Simulation summary

We ran HSE06 (relaxed in HSE06) on interstitial O in amorphous In-Ga-Zn oxide (In:Ga:Zn = 10:1:1) (at a site where it rests at charge 0 as a peroxide ion, with O bonded to In at 2.17 Å, In at 2.21 Å, and O bonded to In at 2.16 Å, In at 2.24 Å) (remark: a learned potential made the glass; not checked against measurements, and a related check on crystals missed; one site in one model; includes a lasting rearrangement of the glass) and found that its effective correlation energy U_eff is -1.14 eV.

We ran LAK on r2SCAN geometries on an O atom (bonded to 1 Ga and 3 Zn; 2.69 Å from the defect) at an O vacancy (charge 0; the missing O was bonded to 1 In, 1 Ga and 2 Zn; nearest metals In at 1.7 Å, Zn at 1.9 Å, Zn at 2.2 Å, Ga at 2.6 Å and In at 3.6 Å) in a-In–Ga–Zn–O with cation ratio In:Ga:Zn = 3:2:1 (remark: such values missed their lab check; a learned potential made the glass; includes a lasting rearrangement of the glass) and found that its ¹⁷O quadrupole coupling constant (C_Q) is -2.62 MHz.

When an ordered monolayer of the aminosilane C11H19NSi (O-H* + R-SiMe2(NMe2) → O-SiMe2R* + HNMe2, R = benzyl) on α-quartz SiO<sub>2</sub>(0001) with a surface concentration of geminal silanols of 9.7 × 10¹⁴ cm⁻² is calculated with BEEF-vdW on rev-vdW-DF2 geometries (remark: this kind of calculation missed its lab check), the optimal packing density among 1.95, 2.44 and 3.25 (lowest energy per molecule) is 1.95 molecules/nm².

We ran DFT-HSE06 on polar orthorhombic (Pca21) HfO<sub>2</sub> with S on 1.56% of the anion sites (stress-free, Hf32O63S cell, single domain, axis 1 the long one and 3 along the polarization as counted from fluorite) (remark: not checked against measurements) and found that its piezoelectric coefficient d<sub>33</sub> is -2.1 pm/V, its piezoelectric coefficient d<sub>31</sub> is -3.7 pm/V, its piezoelectric coefficient d<sub>32</sub> is -1.6 pm/V, its piezoelectric coefficient d<sub>15</sub> is -3.4 pm/V, its piezoelectric coefficient d<sub>24</sub> is 5.9 pm/V and its piezoelectric strain coefficient d33,f of a laterally clamped film, along c is -3.61 pm/V.